Within LDA on r²SCAN+rVV10 geometries, a shorted Hf₀.₅Zr₀.₅O₂ FeCAP (Pca21 phase, (001) orientation) with RuAl(110) on both sides (8 cation planes thick, ordered alloy, CsCl-type RuAl strained to fit the film, abrupt single-domain model, polarization counted from cubic fluorite, with 1/2 O removed for each outermost cation at its top interface, polarized away from the top interface) (remark: not checked against measurements; includes any change in the interface's reconstruction) is found to have an uncorrected energy cost of removing oxygen from the stoichiometric interface, with O₂ at 0 K as reference of 4.07 eV per O removed. Within RPBE on r²SCAN+rVV10 geometries, the short-circuited W(110)/Pca2_1-ZrO₂(001)/W(110) heterostructure (8 cation planes thick, bcc W strained to fit the film, abrupt single-domain model, polarization counted from cubic fluorite, with 1/2 O removed for each outermost cation at its top interface, polarized toward the top interface) (remark: not checked against measurements; includes any change in the interface's reconstruction) is found to have an uncorrected energy cost of removing oxygen from the stoichiometric interface, with O₂ at 0 K as reference of 3.88 eV per O removed.